First-principles data

HSE06 with 10% exact exchange gives MgTa2N3 in P63/mcm (share: 10) a band gap by HSE06 with 10% exact exchange of 0.00 eV.